Within HSE06, a Si atom (bonded to 1 H at 1.42 Å and 3 N at 1.75 to 1.78 Å; bonded to the added H; 5.7 Å into the amorphous Si3N4 from the interface at the metal face (0001) of Al0.25Ga0.75N) at interstitial H (charge -1; 5.4 Å into the amorphous Si3N4 from the interface at the N face (000-1) of Al0.25Ga0.75N) in a stack of Al0.25Ga0.75N capped with Si3N4 on its polar surfaces (remark: one small model of the interface; includes a wider rearrangement of the stack) is found to have a ground-state Si partial charge from intrinsic atomic orbitals of 1.25 e. Within HSE06, a Si atom (bonded to 2 O at 1.64 Å, 1 C at 2.01 Å and 1 Si at 2.48 Å; 1.6 Å from the defect's centre; 1.3 Å into the amorphous SiO2 from the interface) at an O vacancy (charge 0; 1.7 Å into the amorphous SiO2 from the interface) in a stack of SiO2/4H-SiC(11-20) (remark: one small model of the interface) is found to have a ground-state Si partial charge from intrinsic atomic orbitals of 1.24 e. A Si atom (bonded to 1 O at 1.65 Å, 1 Br at 2.25 Å, 1 Si at 2.31 Å and 1 Ge at 2.32 Å; bonded to the added Br; 0.8 Å into the Si0.75Ge0.25 from the Si0.75Ge0.25/SiO2 interface at the channel's upper face) at a Si dangling bond (backed by one Ge, one O and one Si) with added Br (charge 0; 0.2 Å into the Si0.75Ge0.25 from the Si0.75Ge0.25/SiO2 interface at the channel's upper face) in a stack of HfO2/SiO2 bilayer on (001)-oriented Si0.75Ge0.25 epitaxially strained to the Si lattice was studied in HSE06 (remark: one small model of the interface; the alloy is an ordered stand-in), where its ground-state Si partial charge from intrinsic atomic orbitals equals 0.78 e.